ordered PbS0.5Se0.5 (space group C2/m) (-3% (001) biaxial strain, out-of-plane dimension fixed) was studied in r2SCAN (remark: without LO-TO splitting), where its maximum zone-center phonon frequency (no LO-TO splitting) equals 229 cm^-1.
BeCd2S3 (space group Cmc21) was studied in r2SCAN (remark: without LO-TO splitting), where its maximum zone-center phonon frequency (no LO-TO splitting) equals 525 cm^-1.
Y6C3Se2S (space group C2/m) (biaxial ε_∥ = +1.5%, (001) plane) was studied in PET-MAD-S 1.6 (machine-learned potential) (remark: without LO-TO splitting), where its maximum zone-center phonon frequency (no LO-TO splitting) equals 448 cm^-1.
Within r2SCAN, PdAu2Cu9 (space group P-3m1) (remark: without LO-TO splitting) is found to have a maximum zone-center phonon frequency (no LO-TO splitting) of 231 cm^-1.
Within PBEsol, In2AlSb3 (space group P3m1) (remark: without LO-TO splitting) is found to have a maximum zone-center phonon frequency (no LO-TO splitting) of 311 cm^-1.
ordered Hf0.5Zr1.5Zn (space group P4mm) (same cell size and shape as HfZr3Cu2) was studied in r2SCAN (remark: without LO-TO splitting), where its maximum zone-center phonon frequency (no LO-TO splitting) equals 210 cm^-1.
MgAg2SiTe4 (space group I-42m) (biaxial ε_∥ = -3%, (100) plane) was studied in r2SCAN (remark: without LO-TO splitting), where its maximum zone-center phonon frequency (no LO-TO splitting) equals 352 cm^-1.
ordered Zr0.25Ti0.75Si (space group Cm) was studied in PBEsol (remark: without LO-TO splitting), where its maximum zone-center phonon frequency (no LO-TO splitting) equals 470 cm^-1.
ordered Hg0.5Zn0.5SnSb2 (space group I-4) was studied in PBEsol (remark: without LO-TO splitting), where its maximum zone-center phonon frequency (no LO-TO splitting) equals 188 cm^-1.
Within r2SCAN, V2Mn3 (space group I4/mmm) (same cell size and shape as V2Ru3) (remark: doubtful; without LO-TO splitting) is found to have a maximum zone-center phonon frequency (no LO-TO splitting) of 243 cm^-1.
Nb3Cu (space group Cmmm) was studied in PBEsol (remark: without LO-TO splitting), where its maximum zone-center phonon frequency (no LO-TO splitting) equals 232 cm^-1.
CuPd2In3 (space group P-3m1) was studied in HSE06 (remark: without LO-TO splitting), where its maximum zone-center phonon frequency (no LO-TO splitting) equals 150 cm^-1.
WNb2 (space group P-1) (same cell size and shape as WMo2) was studied in r2SCAN (remark: without LO-TO splitting), where its maximum zone-center phonon frequency (no LO-TO splitting) equals 279 cm^-1.
potassium hexafluorotantalate (space group P42/mcm) was studied in r2SCAN (remark: without LO-TO splitting), where its maximum zone-center phonon frequency (no LO-TO splitting) equals 693 cm^-1.
In4Co (space group I4/mmm) was studied in HSE06 (remark: without LO-TO splitting), where its maximum zone-center phonon frequency (no LO-TO splitting) equals 179 cm^-1.
ordered In0.2Al0.8Sb (space group I-4) was studied in HISS+SOC (remark: without LO-TO splitting), where its maximum zone-center phonon frequency (no LO-TO splitting) equals 323 cm^-1.
Within r2SCAN, ordered SnS0.6Se0.4 (space group R-3m) (same cell size and shape as Pb5S3Se2) (remark: without LO-TO splitting) is found to have a maximum zone-center phonon frequency (no LO-TO splitting) of 203 cm^-1.
Within HISS, Cd3Sn (space group Pm-3m) (remark: without LO-TO splitting) is found to have a maximum zone-center phonon frequency (no LO-TO splitting) of 114 cm^-1.
MgZn5S3Se3 (space group P3m1) (biaxial ε_∥ = +2.4%, (0001) plane) was studied in PBEsol (remark: without LO-TO splitting), where its maximum zone-center phonon frequency (no LO-TO splitting) equals 345 cm^-1.
Within PBEsol, Ni4NbWAl6 (space group C2/m) (remark: without LO-TO splitting) is found to have a maximum zone-center phonon frequency (no LO-TO splitting) of 439 cm^-1.
Within r²SCAN+D3(BJ), Sb6S3Se2Te4 (space group Cm) (at 4.5 GPa) (remark: without LO-TO splitting) is found to have a maximum zone-center phonon frequency (no LO-TO splitting) of 261 cm^-1.
SrMg5As4 (space group P-3m1) was studied in PET-OMat-S+D3(BJ) (machine-learned potential) (remark: without LO-TO splitting), where its maximum zone-center phonon frequency (no LO-TO splitting) equals 292 cm^-1.
Within PBEsol, Ti3N2 (space group R-3m) (same cell size and shape as Hf3N2) (remark: without LO-TO splitting) is found to have a maximum zone-center phonon frequency (no LO-TO splitting) of 468 cm^-1.
Ta2W4Mo (space group R-3m) (-0.8% uniaxial strain along [0001]) was studied in PET-MAD-S 1.6 (machine-learned potential) (remark: without LO-TO splitting), where its maximum zone-center phonon frequency (no LO-TO splitting) equals 212 cm^-1.